isotropic Eliashberg theory in r2SCAN run on antiperovskite Sc₃AlN finished: superconducting temperature by isotropic Eliashberg theory = 0.0 K